Simulation summary

LDA+U gives KMnF3 (P21/m) (remark: not the ground state) a net magnetization of 1.0 μB per atom.